DFT results

4H-SiC, antisite Si on the C sublattice adjacent to an O interstitial, 4H polytype, charge +1, spin 1/2, on the quasi-cubic site of C, about C1 symmetry, nucleus: C with 4 Si at 1.89 to 1.91 Å, 2.88 Å from the atom with the most spin
functional: PBEsol on HSE06 geometries
remark: this charge is never the stable one
isotropic ¹³C hyperfine coupling a: 70.9 MHz
axial ¹³C hyperfine coupling b (A∥ = a + 2b): 13.0 MHz
net spin on the atom (in its Voronoi cell): 0.143 electrons

diamond (C), substitutional B adjacent to substitutional Sn, charge 0, spin 1/2, about C3v symmetry, nucleus: C with 4 C at 1.52 to 1.54 Å, 3.62 Å from the atom with the most spin, mean of 3 alike
functional: HSE06
isotropic ¹³C hyperfine coupling a: 14.5 MHz
axial ¹³C hyperfine coupling b (A∥ = a + 2b): 2.21 MHz
net spin on the atom (in its Voronoi cell): 0.016 electrons
net s spin on the atom (in its PAW sphere): 0.002 electrons
net p spin on the atom (in its PAW sphere): 0.010 electrons